Within DFT-LDA, PbGeTi2O6 [P4/mmm, No. 123] is found to have an orientationally averaged effective hole mass (harmonic average) of 0.435 m_e.
InGa2AlO6 [Cm, No. 8] ((010) plane strained biaxially by +1%) was studied in revPBE+D3(BJ) (remark: doubtful), where its orientationally averaged effective hole mass (harmonic average) equals 4.692 m_e.
A 2D sheet of thallium iodide (isotropic in-plane strain of +1%) was studied in GGA-PBE, where its orientationally averaged effective hole mass (harmonic average) equals 0.372 m_e, its energy relative to the unstrained structure equals 0.980 meV/atom and its mean in-plane 2D stress (positive = tensile) equals 0.247 N/m.
CdInAlO4 [Imma, No. 74] was studied in DFT-LDA (remark: doubtful), where its orientationally averaged effective hole mass (harmonic average) equals 1.388 m_e.
hexagonal CsMgCl3 [P63/mmc] was studied in GGA-PBE, where its orientationally averaged effective hole mass (harmonic average) equals 2.320 m_e.
Within GGA-PBEsol, α-tellurium dioxide ((100) plane strained biaxially by -1.5%) is found to have an orientationally averaged effective hole mass (harmonic average) of 1.587 m_e, an energy relative to the unstrained structure of 1.932 meV/atom and an average of the two in-plane principal stresses (tension taken as positive) of -1.241 GPa.
Within r²SCAN, LaBiLu2O6 [P-3m1, No. 164] is found to have an orientationally averaged effective hole mass (harmonic average) of 1.619 m_e.
Ga4Te2SeS [Cm] was studied in GGA-PBEsol, where its orientationally averaged effective hole mass (harmonic average) equals 0.236 m_e.
Within GGA-PBE, NaYZr2O6 [Amm2] (at 3 GPa) is found to have an orientationally averaged effective hole mass (harmonic average) of 1.730 m_e.
Within DFT-LDA, CdSn5S6 [Pm, No. 6] ((010) plane strained biaxially by -0.75%) is found to have an orientationally averaged effective hole mass (harmonic average) of 0.308 m_e.
Within GGA-PBEsol, MgZnO2 [Cm] (+1% biaxial strain in the (010) plane) (remark: doubtful) is found to have an orientationally averaged effective hole mass (harmonic average) of 0.913 m_e.
Within GGA-PBEsol, RbGaH4 [I-4m2] (+4.5% shear strain between [001] and [110]) is found to have an orientationally averaged effective hole mass (harmonic average) of 0.943 m_e, an energy relative to the unstrained structure of 0.113 meV/atom and a shear stress τ of 0.061 GPa.
Within GGA-PBE, In4AlP3As2 [R3m, No. 160] ((0001) plane strained biaxially by -2.4%) (remark: doubtful: the gap is so narrow that the bands may be inverted) is found to have an orientationally averaged effective hole mass (harmonic average) of 0.104 m_e.
Within GGA-PBE, GaAlP2 [P3m1] (+1.5% uniaxial strain along [11-20]) is found to have an orientationally averaged effective hole mass (harmonic average) of 0.309 m_e, an energy relative to the unstrained structure of 1.783 meV/atom and an axial stress under uniaxial loading (tensile positive) of 1.873 GPa.
Within r²SCAN, cubic K2SnBr6 [Fm-3m] (+0.8% biaxial strain in the (001) plane) (remark: doubtful) is found to have an orientationally averaged effective hole mass (harmonic average) of 1.134 m_e.
Within r²SCAN, GeHf3O8 [P312, No. 149] (remark: doubtful) is found to have an orientationally averaged effective hole mass (harmonic average) of 2.852 m_e.
ordered In1.5Ga0.5O3 [R3, No. 146] was studied in GGA-PBE (remark: doubtful), where its orientationally averaged effective hole mass (harmonic average) equals 1.714 m_e.
PbSnBr4 [P4/nmm, No. 129] was studied in rVV10, where its orientationally averaged effective hole mass (harmonic average) equals 1.046 m_e.
SnGe2Si3N8 [Pm, No. 6] ((001) plane strained biaxially by +3.6%) was studied in GLLB-SC (remark: doubtful), where its orientationally averaged effective hole mass (harmonic average) equals 1.864 m_e.
Within GGA-PBE, BC2P [P2221] is found to have an orientationally averaged effective hole mass (harmonic average) of 0.298 m_e, a VRH shear modulus G of 260.3 GPa and a Young's modulus (Voigt–Reuss–Hill average) of 580.1 GPa.
Within DFT-LDA, SnCl4 [P2/c] (remark: doubtful) is found to have an orientationally averaged effective hole mass (harmonic average) of 2.078 m_e.
Al2NP [P-6m2, No. 187] was studied in r²SCAN+rVV10, where its orientationally averaged effective hole mass (harmonic average) equals 1.299 m_e.
Ge6SSe2Te3 [C2/m, No. 12] was studied in vdW-DF-cx (remark: doubtful), where its orientationally averaged effective hole mass (harmonic average) equals 0.040 m_e.
Within GGA-PBEsol, cubic potassium tantalate (-3% biaxial strain parallel to (001), zero out-of-plane strain) (remark: doubtful) is found to have an orientationally averaged effective hole mass (harmonic average) of 1.397 m_e.